Computed values

According to RPBE on r2SCAN geometries, Pt diffusion via vacancies in zirconium carbide (Fm-3m) (on Zr's site, paired with a vacancy of Zr) (remark: not checked against measurements) has an impurity–vacancy binding energy (positive if attractive) of 2.68 eV.
According to optB86b-vdW on r2SCAN geometries, Y diffusion via vacancies in titanium disilicide (Fddd) (on Ti's site, paired with a vacancy of Ti, axes a < b < c) (remark: not checked against measurements) has an impurity–vacancy binding energy (positive if attractive) of 0.20 eV.
At the optB86b-vdW on r2SCAN geometries level, Cr migration by the vacancy mechanism in Ni2Si (Pnma) (on Ni's site, paired with a vacancy of Ni, axes b < a < c) (remark: not checked against measurements) shows an impurity–vacancy binding energy (positive if attractive) of 0.10 eV.
At the PBEsol on r2SCAN geometries level, La diffusion via vacancies in hafnium carbide (Fm-3m) (on Hf's site, paired with a vacancy of Hf) (remark: not checked against measurements) shows an impurity–vacancy binding energy (positive if attractive) of 2.90 eV.
According to optB86b-vdW on r2SCAN geometries, Li migration by the vacancy mechanism in TaB2 (P6/mmm) (on Ta's site, paired with a vacancy of Ta) (remark: not checked against measurements) has an impurity–vacancy binding energy (positive if attractive) of -0.01 eV.
At the RPBE on r2SCAN geometries level, Sn diffusion via vacancies in platinum dialuminide (Fm-3m) (on Al's site, paired with a vacancy of Al) (remark: not checked against measurements) shows an impurity–vacancy binding energy (positive if attractive) of 0.24 eV.
At the RPBE on r2SCAN geometries level, Sb diffusion via vacancies in titanium monosilicide (Pnma) (on Si's site, paired with a vacancy of Si, axes b < c < a) (remark: not checked against measurements) shows an impurity–vacancy binding energy (positive if attractive) of 1.02 eV.
At the DFT (r2SCAN) level, Mg diffusion via vacancies in iridium monosilicide (Pnma) (on Si's site, paired with a vacancy of Si, axes b < a < c) (remark: not checked against measurements) shows an impurity–vacancy binding energy (positive if attractive) of 0.33 eV.